{"compound": "Nb5VNi2", "space_group": "P-4m2", "method": "optB88-vdW", "remark": "doubtful: it includes the strain energy of another functional's geometry", "E_mix (ref. V3Ni and Nb3Ni, both Pm-3n) [meV atom⁻¹]": 26.61}